First-principles data

We ran r²SCAN+rVV10 on pyrite-type MgSe2 (Pa-3) and found that its energy of formation is -1.00 eV/atom.

We ran DFT-r2SCAN on Ti5Te4 (I4/m) and found that its energy of formation is -0.79 eV/atom.